Computed values

With PBEsol, we obtain for Ga2AlP2As (Imm2) a hole eff. mass (directional harmonic avg.) of 0.242 m0, a Voigt–Reuss–Hill shear modulus of 47.46 GPa, a Hill Young's modulus EH of 118.9 GPa, a Hill-averaged Poisson ratio of 0.252 and a HV (empirical estimate) of 7.167 GPa.
Calculations on BaO₄I₂ (Ccce) with PBEsol yield a hole eff. mass (directional harmonic avg.) of 1.055 m0 and a maximum phonon frequency at Γ (simulation cell) of 718.0 cm^-1.
With r²SCAN+D4, we obtain for SrP₂O₆ (P3̄1m) (remark: doubtful) a hole eff. mass (directional harmonic avg.) of 5.497 m0.
With PBEsol, we obtain for Cs₂H₂S (C2/c) (remark: doubtful) a hole eff. mass (directional harmonic avg.) of 1.847 m0.
Calculations on IrLiK₂Br₆ (P3̄m1) with r2SCAN (remark: doubtful) yield a hole eff. mass (directional harmonic avg.) of 2.127 m0.
Calculations on Ca₂GeSiN₄ (I4̄) with AK13 (remark: doubtful) yield a hole eff. mass (directional harmonic avg.) of 2.288 m0.
With LDA, we obtain for MgCa₂Se₃ (P3̄m1) a hole eff. mass (directional harmonic avg.) of 0.375 m0.
With PBEsol, we obtain for AuSc₃O₆ (P1̄) a hole eff. mass (directional harmonic avg.) of 1.687 m0, a Voigt–Reuss–Hill shear modulus of 76.73 GPa, a Hill Young's modulus EH of 201.2 GPa, a Hill-averaged Poisson ratio of 0.311, a longitudinal sound speed in the polycrystalline material of 6.670 km s⁻¹ and a vt (polycrystal) of 3.494 km s⁻¹.
With PBEsol+D3(BJ), we obtain for MgS₂O₆ (R3) (remark: doubtful) a hole eff. mass (directional harmonic avg.) of 2.692 m0.
Calculations on TiK₂TeO₆ (Fm3̄m) with MGGAC (remark: doubtful) yield a hole eff. mass (directional harmonic avg.) of 1.296 m0.
Calculations on LiNa₃Cs₂As₂ (Pm) with SG4 (remark: doubtful: the gap is so narrow that the bands may be inverted) yield a hole eff. mass (directional harmonic avg.) of 0.925 m0.
With N12, we obtain for Cs₄OCl₂ (I4/mmm) (remark: doubtful) a hole eff. mass (directional harmonic avg.) of 1.052 m0.
With PBEsol, we obtain for Cd₂SrBa₃Sb₄ (Cm) a hole eff. mass (directional harmonic avg.) of 0.215 m0, a Voigt–Reuss–Hill shear modulus of 18.33 GPa, a Hill Young's modulus EH of 46.40 GPa, a maximum phonon frequency at Γ (simulation cell) of 145.0 cm^-1, a mixing enthalpy with respect to Cmc21 Ba₂CdSb₂ and Cmc21 Sr₂CdSb₂ of -8.576 meV atom⁻¹ and a Hill-averaged Poisson ratio of 0.266.
Calculations on Al₃GaIn₃Sb₇ (R3m) with r2SCAN (remark: doubtful: the gap is so narrow that the bands may be inverted) yield a hole eff. mass (directional harmonic avg.) of 0.108 m0.
With PBEsol+D3(BJ), we obtain for ordered ZnSe₀.₂Te₀.₈ (Imm2) a hole eff. mass (directional harmonic avg.) of 0.211 m0.
Calculations on BClBrI (P2₁/m) with SCAN+rVV10 yield a hole eff. mass (directional harmonic avg.) of 2.370 m0.
Calculations on HfZnF₆ (R3̄) with optB88-vdW (remark: doubtful) yield a hole eff. mass (directional harmonic avg.) of 2.761 m0.
With HLE16, we obtain for Au₂AgKSe₂ (C2/m) a hole eff. mass (directional harmonic avg.) of 0.835 m0.
With TASK, we obtain for LiAuCl2 (I-42d) a hole eff. mass (directional harmonic avg.) of 3.564 m0.
With mBJ, we obtain for PbGeTeO₆ (P312) a hole eff. mass (directional harmonic avg.) of 0.712 m0.
With r2SCAN, we obtain for Pb₆S₅Se (P3̄m1) (remark: doubtful) a hole eff. mass (directional harmonic avg.) of 0.148 m0.
Calculations on CdScCsBr₆ (P312) with PBEsol (remark: doubtful) yield a hole eff. mass (directional harmonic avg.) of 3.313 m0.
With AM05, we obtain for CsNa2Sc3Se6 (Cm) (remark: doubtful) a hole eff. mass (directional harmonic avg.) of 0.445 m0.
Calculations on GaLiC (F4̄3m) with TM yield a hole eff. mass (directional harmonic avg.) of 0.279 m0.
With r2SCAN, we obtain for Ba₄SbAs₃O₁₄ (C2/m) a hole eff. mass (directional harmonic avg.) of 1.533 m0 and a maximum phonon frequency at Γ (simulation cell) of 773.5 cm^-1.
Calculations on MgGeN₂ (R3̄m) with PBEsol+D3 yield a hole eff. mass (directional harmonic avg.) of 0.687 m0, a Voigt–Reuss–Hill shear modulus of 159.2 GPa, a Hill Young's modulus EH of 373.9 GPa, a single-crystal elastic constant C11 of 449.9 GPa and a single-crystal elastic constant C12 of 103.7 GPa.
With TASK, we obtain for Ga₂InSb₂As (Imm2) a hole eff. mass (directional harmonic avg.) of 0.084 m0.
With MS-PBEl, we obtain for kesterite ZnAg₂SiS₄ a hole eff. mass (directional harmonic avg.) of 1.011 m0.
With PBEsol, we obtain for FrYSe2 (R-3m) a hole eff. mass (directional harmonic avg.) of 0.426 m0, a Voigt–Reuss–Hill shear modulus of 22.97 GPa, a Hill Young's modulus EH of 57.52 GPa, a single-crystal elastic constant C11 of 68.01 GPa and a single-crystal elastic constant C12 of 19.33 GPa.
With HSEsol+SOC, we obtain for KTiO3 (C2/m) (remark: doubtful) a hole eff. mass (directional harmonic avg.) of 2.996 m0.
Calculations on Al₂GaInSb₄ (P4̄m2) with PBEsol+D3 yield a hole eff. mass (directional harmonic avg.) of 0.075 m0.
With SCAN+rVV10, we obtain for PbBa₂S₃ (P3̄m1) (remark: doubtful) a hole eff. mass (directional harmonic avg.) of 0.932 m0.